According to PBEsol, MgTi2Ta in Cmmm (remark: without LO-TO splitting) has a highest optical phonon frequency at Γ of 252 1/cm.
According to PET-OMat-S (machine-learned potential), ZnIn2Se4 in P-42m, No. 111 (remark: without LO-TO splitting) has a highest optical phonon frequency at Γ of 202 1/cm.
According to PBEsol, YNiZnSi2 in I-4m2, No. 119 (remark: without LO-TO splitting) has a highest optical phonon frequency at Γ of 456 1/cm.
According to HSE06, TaAgGa2 in P4/mmm, No. 123 (remark: without LO-TO splitting) has a highest optical phonon frequency at Γ of 209 1/cm.